Computed values

Ti₂Rh (I4/mmm, tetragonal), geometry optimized at the r²SCAN level by r2SCAN + Boltzmann transport with a constant relaxation time (remark: this method missed its lab check on Hall coefficients for a constant mean free path) => initial slope dρ_H/dB of the ordinary Hall resistivity for B ∥ a at 295 K (negative if electron-like) -0.596 ×10⁻¹⁰ m³/C, normal Hall coefficient at 295 K in a weak magnetic field parallel to c (negative for n-type conduction) 4.45 ×10⁻¹⁰ m³/C, ordinary Hall effect (OHE) coefficient averaged over orientations at 295 K (weak field, negative for electrons) 1.08 ×10⁻¹⁰ m³/C